Calculated properties

According to r2SCAN50, C2BrNO (P-1, No. 2) (fixed C2ClNO cell) has a calculated electronic band gap of 6.75 eV.
At the DFT-r2SCAN level, WTeO6 (Cmmm) shows a formation energy per atom of -1.62 eV per atom.
According to Stillinger-Weber (force field), Hg4Zn2Se5Te (P3m1) has an elastic constant C44 of 18.06 GPa, a Poisson's ratio (Voigt–Reuss–Hill average) of 0.338, a longitudinal sound velocity vl (polycrystalline) of 3.324 km s⁻¹, a polycrystalline shear wave velocity of 1.643 km s⁻¹ and a Debye temperature from elastic constants of 183.1 K.
According to r2SCAN+rVV10, FeYB (P4/nmm, No. 129) ((001) in-plane biaxial strain of +2%) (remark: doubtful: it relaxed to a cell whose proportions differ from the given one's by over 8%) has a mean atomic volume of 16.1 Å³/atom.
At the PBEsol+D3(BJ) level, Y6Mg2N (Fm-3m, No. 225) ((001) in-plane biaxial strain of -0.8%) shows a mean atomic volume of 24.5 Å³/atom.
At the AM05 level, Al3In2As3Sb2 (Imm2, No. 44) shows an effective mass of electrons of 0.06 m_e.
According to DFT-HSE06, BeHgGe2P4 (Ama2) has a configurational energy (I-4 ordering taken as zero) of 27.21 meV atom⁻¹.
According to DFT-r2SCAN, ordered Sr0.8Ca0.2O (I4/m, No. 87) has a mean atomic volume of 16.6 Å³/atom.
At the PET-MAD-S 1.6 (machine-learned potential) level, ZnAg3Y4 (P4/mmm, No. 123) shows a K0 of 66 GPa.
At the MACE-MPA-0 (machine-learned potential) level, TiSi3C4 (Amm2, No. 38) shows a K0 of 186 GPa.
At the SCAN+rVV10 level, PbCdSSe (R-3m) (on the lattice of PbHgSSe) shows a calculated electronic band gap of 0.75 eV.
At the TPSS level, PtB2SiO6 (R-3, No. 148) shows an average DOS within approximately ±0.2 eV of the Fermi level of 0.963 states/eV per atom.
At the rVV10 level, TiBr2Cl (Ama2, No. 40) shows an average DOS within approximately ±0.2 eV of the Fermi level of 0.953 states/eV per atom, a spin polarisation in the vicinity of the Fermi level of 59.76 % and a highest spin magnetic moment among all atomic sites of 0.202 μB.
At the HSE06@PBE level, a sheet of HfSn2S6 (+2.4% biaxial strain in its plane) shows a calculated lowest direct bandgap of 2.286 eV.
According to DFT-PBEsol, HgAu2GeS3Se (Cm, No. 8) has a mass density of 7.668 g/cm³, an average distance from each atom to its closest neighbor of 2.347 Å, an a-axis length of 8.275 Å and a cell angle beta (conventional cell) of 125.7 degrees.
At the PET-OMat-S (machine-learned potential) level, GaAl2Zn3Pt6 (Cmmm, No. 65) shows a formation energy per atom of -0.71 eV per atom.
According to MGGAC, AuNi2Pd4Co (P4mm, No. 99) has an average DOS within approximately ±0.2 eV of the Fermi level of 0.800 states/eV per atom, a spin polarisation in the vicinity of the Fermi level of -64.58 % and a highest spin magnetic moment among all atomic sites of 2.197 μB.
At the r2SCAN+D3(BJ) level, C7H4F2Se (P21/m, No. 11) (remark: doubtful) shows an effective mass of electrons of 1.65 m_e.
At the HSE06+D3 level, BTe3O3F15 (P63/m, No. 176) ((0001) in-plane biaxial strain of -1.5%) shows a calculated lowest direct bandgap of 6.515 eV, an elastic strain energy of 1.724 meV atom⁻¹ and an average in-plane stress (σxx + σyy)/2 (tensile > 0) of -0.744 GPa.
At the DFT-PBEsol level, Re4YBaP4 (P4/mmm, No. 123) (3 GPa) shows a mean atomic volume of 17.6 Å³/atom.
According to r2SCAN+D3(BJ), AlHgBr4 (P-1, No. 2) has a mean atomic volume of 31.1 Å³/atom.
According to PET-OMat-S (machine-learned potential), Ti2RhAl5 (C2/m) has a mean atomic volume of 15.7 Å³/atom.
According to GAM, Pd2Ni2Fe7Mn3 (P4mm, No. 99) (remark: doubtful: it includes the strain energy of another functional's geometry) has a formation energy per atom of 0.21 eV per atom.
At the DFT-r2SCAN level, TiHf2SiO8 (Cmm2, No. 35) shows a mh* (harmonic average over directions) of 2.250 m_e.
At the DFT-HSE06 level, Be4Hg2Se3Te3 (P3m1, No. 156) shows a calculated electronic band gap of 0.60 eV.
According to SOGGA, Pt2SiSn (Fdd2) has a formation energy per atom of -0.63 eV per atom.
According to r2SCAN+D3(BJ), SbS2 (C2/m, No. 12) has a calculated electronic band gap of 0.94 eV.
According to DFT-HSE06, CoPtAl2 (P21) has an average DOS within approximately ±0.2 eV of the Fermi level of 0.171 states/eV per atom, a spin polarisation in the vicinity of the Fermi level of -42.39 % and a highest spin magnetic moment among all atomic sites of 1.530 μB.
In experiments on SnO2 (tetragonal, P42/mnm), the formation enthalpy is -580.7 kJ/mol, or -2.006 eV/atom (298 K). According to rev-vdW-DF2, fluorite-type tin dioxide has a formation energy per atom of -1.61 eV per atom.
According to DFT-PBEsol, Zn3Cd3S2Se4 (Pm, No. 6) ((001) in-plane biaxial strain of +0.8%) has a mean atomic volume of 24.3 Å³/atom.
At the DFT-PBEsol level, Ni12PdFe3 (P4/mmm, No. 123) (remark: without LO-TO splitting) shows an ω_max(Γ) of 293 cm^-1.
According to DFT-PBEsol, GaAlS2Se (Cm, No. 8) has a mean atomic volume of 22.4 Å³/atom.